S5Se5Ta2W3 (space group No. 8), neutral sulfur antisite on the selenium site (S_Se) (site 1 of 5), 30-site supercell by HSE06+D3(BJ) → D(E) averaged from about 0.4 eV below to about 0.4 eV above EF 0.160 states/eV per atom
Cl3RbSr (001) (space group No. 62), slab thickness = 11.4 Å by DFT-PBEsol → IP 6.76 eV
C5NbTa2Ti2 (space group No. 166), titanium-site hafnium (Hf_Ti), 1 out of 8 by r2SCAN+D3(BJ)-ATM → D(E) averaged from about 0.4 eV below to about 0.4 eV above EF 0.278 states/eV per atom
zinc-blende CdS (space group No. 216), cadmium-site tellurium (Te_Cd), 1 out of 16 by DFT-r2SCAN → unit-cell parameter a 5.920 angstrom, mean distance between the dopant and its 4 nearest neighbours 2.856 angstrom, relative variation of the volume per atom 1.866 %